hydroxylated wurtzite ZnO(0001) (5.6 bridging OH/nm²), surface Zn atom (bonded to 4 O; 1.3 Å below the adsorbate-free surface's top heavy atom) beside adsorbed atomic O, coverage 0.92 per nm²
functional: PBEsol ΔSCF on r2SCAN+rVV10 geometries
remark: the slab has an unscreened polarization field; the slab's own field lowers the top's lines by roughly 0.2 eV against the substrate's; a bond of the surface opens
Zn 2p3/2 relative binding energy (substrate line set to zero): 0.62 eV